Crystal  Symmetry  Case  Functional  Result
Cu2 Ga2 Y1  I4/mmm, No. 139  -  r2SCAN+SOC  mean density of states in a window of roughly ±0.4 eV centred on EF 0.449 states/eV per atom
Sr2CoCuP2  P-6m2  (11-20) surface, 7.8 Å film  HSE12s  theoretical energy gap 1.12 eV
S8 Sc6 Zr1  Fm-3m, No. 225  -  r2SCAN  unit-cell edge length a 10.38 Å
(1 0 0)-oriented Co3 Ni1 surface  I4/mmm, No. 139  7.0 Å thick layer  BLYP  mean density of states in a window of roughly ±0.2 eV centred on EF 1.157 states/eV per atom; electron spin polarization in an energy window around EF -73.75 %; maximum atom-resolved spin moment 1.822 Bohr magnetons